Calculated properties

We ran r2SCAN on O3PdZn2 in P-4m2 (temperature: 300) and found that its c-axis κ_lat at 300 K from first-principles Boltzmann transport (r²SCAN) is 18.46 W/(m·K) and its r2SCAN isotope effect P = (κ_pure − κ_nat)/κ_nat on the lattice thermal conductivity at 300 K is 8.4 %.
We ran r2SCAN on In2TeO6 in P42/mnm (temperature: 300) and found that its c-axis κ_lat at 300 K from first-principles Boltzmann transport (r²SCAN) is 20.99 W/(m·K).
We ran r2SCAN+rVV10 on 15R-zinc monosulfide (temperature: 300) and found that its c-axis κ_lat at 300 K from first-principles Boltzmann transport (r²SCAN) is 30.48 W/(m·K). Measurements on ZnS (phase not stated) find a thermal conductivity of 26.5 W/(m K) (273 K).
When AlCsTe2 in C2/c (temperature: 300) is calculated with r2SCAN, the c-axis κ_lat at 300 K from first-principles Boltzmann transport (r²SCAN) is 0.25 W/(m·K).
We ran r2SCAN on ordered Ge0.9Si0.1 in I-4 (temperature: 300) and found that its c-axis κ_lat at 300 K from first-principles Boltzmann transport (r²SCAN) is 40.79 W/(m·K).
When ordered CdSb0.5As0.5 in P212121 (temperature: 300) is calculated with r2SCAN+rVV10, the c-axis κ_lat at 300 K from first-principles Boltzmann transport (r²SCAN) is 1.10 W/(m·K).
When GaAl3As4 in I-42m (temperature: 300) is calculated with r2SCAN, the c-axis κ_lat at 300 K from first-principles Boltzmann transport (r²SCAN) is 46.13 W/(m·K).
We ran r2SCAN on Be2Se3Zn in Imm2 (temperature: 300) and found that its c-axis κ_lat at 300 K from first-principles Boltzmann transport (r²SCAN) is 22.13 W/(m·K).
When mercury thioindate thiospinel (temperature: 300) is calculated with r2SCAN+rVV10, the c-axis κ_lat at 300 K from first-principles Boltzmann transport (r²SCAN) is 1.76 W/(m·K).
We ran r2SCAN on As9CaCo5FeNa2Ti3W3 in P31m (temperature: 300) and found that its c-axis κ_lat at 300 K from first-principles Boltzmann transport (r²SCAN) is 2.13 W/(m·K).
When B2GeMgO6 in R-3 (temperature: 300) is calculated with r2SCAN, the c-axis κ_lat at 300 K from first-principles Boltzmann transport (r²SCAN) is 12.83 W/(m·K).
We ran r2SCAN on NaTaO2 in P63/mmc (temperature: 300) and found that its c-axis κ_lat at 300 K from first-principles Boltzmann transport (r²SCAN) is 7.11 W/(m·K).
When Ga2InP3 in Cmc21 (temperature: 300) is calculated with r2SCAN+rVV10, the c-axis κ_lat at 300 K from first-principles Boltzmann transport (r²SCAN) is 46.49 W/(m·K).
We ran r2SCAN on IrZnGa2 in P42nm (temperature: 300) and found that its c-axis κ_lat at 300 K from first-principles Boltzmann transport (r²SCAN) is 3.45 W/(m·K).
We ran r2SCAN on PaMgCSb in P4/nmm (temperature: 300) and found that its c-axis κ_lat at 300 K from first-principles Boltzmann transport (r²SCAN) is 2.23 W/(m·K).
When BeK2Na2P2 in C2/m (temperature: 300) is calculated with r2SCAN, the c-axis κ_lat at 300 K from first-principles Boltzmann transport (r²SCAN) is 1.85 W/(m·K).
When rutile hafnium(IV) oxide (temperature: 300, grain: 20) is calculated with r2SCAN, the c-axis κ_lat at 300 K from first-principles Boltzmann transport (r²SCAN) is 34.48 W/(m·K). Measurements on HfO2 (phase not stated) find a thermal conductivity of 1.14 W/(m K) (298 to 698 K).
We ran r2SCAN on Ge4O11Te in P-1 (temperature: 300) and found that its c-axis κ_lat at 300 K from first-principles Boltzmann transport (r²SCAN) is 14.51 W/(m·K).
We ran r2SCAN on AsLa2LiO6 in P2/c (temperature: 300) and found that its c-axis κ_lat at 300 K from first-principles Boltzmann transport (r²SCAN) is 2.75 W/(m·K).
When CuSbTeSe in Pnma (temperature: 300) is calculated with r2SCAN+rVV10, the c-axis κ_lat at 300 K from first-principles Boltzmann transport (r²SCAN) is 0.51 W/(m·K).
When Cu2Te3Ti in Pmmn (temperature: 300) is calculated with r2SCAN+rVV10, the c-axis κ_lat at 300 K from first-principles Boltzmann transport (r²SCAN) is 0.58 W/(m·K).
When SSe8 in C2 (temperature: 300) is calculated with r2SCAN+rVV10, the c-axis κ_lat at 300 K from first-principles Boltzmann transport (r²SCAN) is 3.42 W/(m·K).
We ran r2SCAN on CuTe2Y in P3m1 (temperature: 300) and found that its c-axis κ_lat at 300 K from first-principles Boltzmann transport (r²SCAN) is 3.11 W/(m·K).
We ran r2SCAN+rVV10 on spinel magnesium thioaluminate (temperature: 300) and found that its c-axis κ_lat at 300 K from first-principles Boltzmann transport (r²SCAN) is 11.14 W/(m·K).